Simulation summary

Calculations on the (014) surface of Ti4Ge3Si (space group P21/m) with RPBE yield an E_ads(N) from RPBE of -0.96 eV. With RPBE, we obtain for the cubic Ti₂C (100) surface an E_ads(N) from RPBE of -3.38 eV. With RPBE, we obtain for the Sc₃ZrO (100) surface (space group P4/mmm) (remark: relaxed again into space group Pm-3m) an E_ads(N) from RPBE of -3.49 eV. Calculations on the CaAg₂Bi₂ (010) surface (space group Cmcm) with RPBE yield an E_ads(N) from RPBE of 1.71 eV. With RPBE, we obtain for the Y₅SnSe₅ (010) surface (space group C2/m) an E_ads(N) from RPBE of 0.37 eV. Calculations on the Y₃Tl (100) surface (space group Pm3̄m) with RPBE yield an E_ads(N) from RPBE of -3.49 eV. Calculations on the La₃Au₇Ge₄ (100) surface (space group C2/m) with RPBE yield an E_ads(N) from RPBE of -0.77 eV. Calculations on the ZrMoMn (110) surface (space group Cmcm) with RPBE yield an E_ads(N) from RPBE of -2.15 eV. With RPBE, we obtain for Sc₆GeS₅ (space group C2/m) an E_ads(N) from RPBE of 0.11 eV. With RPBE, we obtain for the Hf₂ZrAs (110) surface (space group P4₂/n) an E_ads(N) from RPBE of -1.91 eV. Calculations on the PbMn₇O₁₂ (110) surface (space group Im3̄) with RPBE yield an E_ads(N) from RPBE of 2.17 eV. With RPBE, we obtain for the Sc₃Se (031) surface (space group Pnma) an E_ads(N) from RPBE of -3.23 eV.